Computed values

r2SCAN molecular dynamics predicts that the O primary knock-on atom (PKA) in cubic MgO (magnesium monoxide) (space group Fm3̄m) (PKA coordinated by 6 Mg, 184-atom supercell, 0 K, recoil direction [-0.38 0.53 1], 33° from the direction to a bonded neighbor, impact parameter 1.1 Å with the Mg atom 1.8 Å ahead) has a maximum PKA displacement at a recoil energy of 11.9 eV of 1.36 Å, a maximum PKA displacement at a recoil energy of 17.2 eV of 1.76 Å, a maximum PKA displacement at a recoil energy of 20.6 eV of 1.99 Å, a maximum PKA displacement at a recoil energy of 24.8 eV of 2.26 Å, a maximum PKA displacement at a recoil energy of 29.7 eV of 2.92 Å and a maximum PKA displacement at a recoil energy of 32.6 eV of 3.31 Å.

r2SCAN molecular dynamics predicts that a recoiling Si atom in Si3N4 (β-Si3N4 structure, bonded to 4 N, 182-atom cell at 0 K, kicked along [-0.23 -0.31 0.54 1], 41° from pointing at a bonded neighbour, on a line that passes 0.8 Å from the N atom 3.8 Å ahead) has a maximum PKA displacement at a recoil energy of 35.7 eV of 2.59 Å, a maximum PKA displacement at a recoil energy of 42.8 eV of 2.94 Å, a maximum PKA displacement at a recoil energy of 51.4 eV of 3.48 Å, a maximum PKA displacement at a recoil energy of 56.3 eV of 4.03 Å and a maximum PKA displacement at a recoil energy of 61.6 eV of 4.45 Å.

r2SCAN molecular dynamics gives the Ge primary knock-on atom (PKA) in cubic Ge (germanium) (space group Fd3̄m) (PKA coordinated by 4 Ge, 144-atom supercell, 0 K, recoil direction [-0.04 -0.73 1], 35° from the direction to a bonded neighbor, impact parameter 0.6 Å with the Ge atom 4.0 Å ahead) a maximum PKA displacement at a recoil energy of 51.4 eV of 5.61 Å.

r2SCAN molecular dynamics predicts that the Ge primary knock-on atom (PKA) in cubic SiGe (space group F4̄3m) (PKA bonded to 4 Si, 144-atom supercell, T = 0 K, recoil about 3° off [110] and 33° from the direction to a bonded neighbor, impact parameter 0.2 Å with the Ge atom 3.9 Å ahead) has a maximum PKA displacement at a recoil energy of 20.6 eV of 3.40 Å, a maximum PKA displacement at a recoil energy of 24.8 eV of 5.06 Å, a maximum PKA displacement at a recoil energy of 27.1 eV of 4.91 Å and a maximum PKA displacement at a recoil energy of 29.7 eV of 4.89 Å.

r2SCAN molecular dynamics gives the Si primary knock-on atom (PKA) in SiO₂ (silicon(IV) oxide) (α-quartz structure, bonded to 4 O, 180-atom cell at 0 K, kicked about 3° off the line of one of its bonds, away from that neighbour, 66° from pointing at a bonded neighbour, 68° from the c axis, on a line that passes 1.4 Å from the Si atom 4.7 Å ahead) a maximum PKA displacement at a recoil energy of 35.7 eV of 4.73 Å, a maximum PKA displacement at a recoil energy of 39.1 eV of 5.22 Å and a maximum PKA displacement at a recoil energy of 42.8 eV of 5.50 Å.

r2SCAN molecular dynamics predicts that the As primary knock-on atom (PKA) in cubic GaAs (gallium monoarsenide) (space group F4̄3m) (PKA coordinated by 4 Ga, 144-atom supercell, 0 K, recoil direction [0.32 -0.48 1], 26° from the direction to a bonded neighbor, impact parameter 1.1 Å with the Ga atom 2.2 Å ahead) has a maximum PKA displacement at a recoil energy of 6.91 eV of 1.09 Å, a maximum PKA displacement at a recoil energy of 8.29 eV of 1.25 Å, a maximum PKA displacement at a recoil energy of 9.95 eV of 1.47 Å, a maximum PKA displacement at a recoil energy of 11.9 eV of 1.80 Å, a maximum PKA displacement at a recoil energy of 14.3 eV of 2.35 Å and a maximum PKA displacement at a recoil energy of 15.7 eV of 2.60 Å.

r2SCAN molecular dynamics gives the Si primary knock-on atom (PKA) in hexagonal SiC (carborundum) (space group P6₃mc) (4H polytype, PKA on one of the inequivalent sites with 4 C nearest neighbors, 192-atom supercell at 0 K, recoil along [0.71 0.07 -0.78 1], 22° from the direction to a bonded neighbor, impact parameter 0.7 Å with the C atom 1.8 Å ahead) a maximum PKA displacement at a recoil energy of 42.8 eV of 2.74 Å, a maximum PKA displacement at a recoil energy of 51.4 eV of 2.93 Å, a maximum PKA displacement at a recoil energy of 61.6 eV of 3.17 Å, a maximum PKA displacement at a recoil energy of 67.5 eV of 4.37 Å and a maximum PKA displacement at a recoil energy of 74 eV of 4.54 Å.

r2SCAN molecular dynamics gives the O primary knock-on atom (PKA) in HfO₂ (hafnium(IV) oxide) (monoclinic baddeleyite structure, axes a < b < c, β = 99°, bonded to 3 Hf, 192-atom cell at 0 K, kicked about 3° off the line of one of its bonds, towards that neighbour, 3° from pointing at a bonded neighbour, 68° from the c axis, on a line that passes 0.1 Å from the Hf atom 2.0 Å ahead) a maximum PKA displacement at a recoil energy of 11.9 eV of 0.82 Å, a maximum PKA displacement at a recoil energy of 20.6 eV of 1.16 Å and a maximum PKA displacement at a recoil energy of 29.7 eV of 1.65 Å.